Calculated properties

According to r2SCAN+D3(BJ), VSnSe$_{3}$Te in No. 6 (on the lattice of VPtSe3Te) has a calculated E$_{g}$ of 0.00 eV.

According to DFT-HSE06, Ga$_{4}$N$_{2}$AsSb in No. 25 has a calculated E$_{g}$ of 0.00 eV.

According to revTPSS, TiPdGe in No. 216 has a calculated E$_{g}$ of 0.63 eV.

At the GW (G₀W₀@r2SCAN) level, GeSi$_{4}$C$_{5}$ in No. 156 shows a calculated E$_{g}$ of 2.64 eV.

According to mBEEF, Zr$_{2}$Ir$_{2}$Al$_{3}$Ga in No. 8 (+3% biaxial strain in the (010) plane, other dimensions held) has a calculated E$_{g}$ of 0.00 eV.

At the DD-PBE0 level, C$_{18}$H$_{10}$Cl$_{2}$ in No. 2 (at 4 GPa) shows a calculated E$_{g}$ of 1.93 eV.

At the DD-RSH-CAM level, CsLiZnTe$_{2}$ in No. 119 shows a calculated E$_{g}$ of 2.96 eV.

At the DFT (LDA) level, Pt$_{2}$Co$_{3}$Rh in No. 25 shows a calculated E$_{g}$ of 0.00 eV.